DFT results

Compound	Space group	System	Functional	Remark	Result
tetragonal PtY2N2	I4/mmm	oxygen incorporated on the nitrogen sublattice, 1 in 10	rMS-RPBEl	doubtful: it includes the strain energy of another functional's geometry	substitution energy -2.84 eV
monoclinic Sc4Y3GdO12	Pm	-	PBEsol+SOC	-	net magnetic moment 0.35 μB/atom
tetragonal Zn4P2BrCl	I-4	-	hybrid DFT (HSE06)	-	volume 23.3 Å³/atom
tetragonal InRh3Mg2(110) surface	P4/mmm	6.6 Å film	SCAN+rVV10	-	density of states within about 0.2 eV of the Fermi level 0.678 states/eV per atom